Simulation summary

C4CrMo2W [#44], Imm2 chemical order, 44% hetero-pairs
functional: r²SCAN
V/N: 10 Å³ per atom